{"formula": "monoclinic Rb3NaTh2S6", "sg": "C2/m", "xc": "r2SCAN+rVV10", "mean on site force constant (Rb) [N/m]": 37, "mean on site force constant (Na) [N/m]": 25, "mean on site force constant (Th) [N/m]": 194, "mean on site force constant (S) [N/m]": 86}